Calculated properties

* L12 Pt3Ag, Fe_Ag defect, sublattice concentration 1/8: BLYP DOS within ~0.4 eV of EF 0.895 states/eV per atom, near-EF spin polarization -7.14 %, total magnetization of the cell 3.941 Bohr magnetons, highest spin moment of any atom 3.161 Bohr magnetons
* (100)-oriented LaCu2GaGe surface (P4/nmm, No. 129), film 8.4 angstroms in thickness: r²SCAN+SOC (remark: doubtful: it includes the strain energy of another functional's geometry) specific surface energy 1.38 J/m²